Calculated properties

Formula  Symmetry  Case  Method  DOS within ~0.4 eV of E_F [states/eV per atom]
Y5InAl4  P4/mmm  -  DFT (r2SCAN)  0.415
Nb3Rh  Pm-3n  W substituting for Nb, 1 in 24  DFT-PBEsol  0.931
NiAs-type AlP  -  Si atom occupying a P lattice site, 2.78% Si  DFT (r2SCAN)  0.172
Sr2Ag3AlSn4  P-4m2  -  DFT-PBEsol  0.277